Computed values

Ta2MoSeS5 (Cm, No. 8)
functional: optB86b-vdW
formation energy per atom: -1.01 eV/atom

LiPd2Ag3 (Cmmm, No. 65)
functional: r²SCAN+rVV10
formation energy per atom: -0.15 eV/atom

Ba2CaRh (C2/m, No. 12)
functional: r²SCAN+rVV10
formation energy per atom: -0.18 eV/atom

Ti3TaGe2C2 (P3m1, No. 156)
functional: r²SCAN
formation energy per atom: -0.81 eV/atom